According to SevenNet-0 (machine-learned potential), tetragonal ordered Ba3Si0.5Ge0.5O5 [I-42m] (remark: doubtful: the cell and its end members may not have kept one structure) has an energy of mixing ΔE_mix (reference states: Ba3GeO5 and Ba3SiO5, both in space group I4/mcm) of 2.266 meV per atom.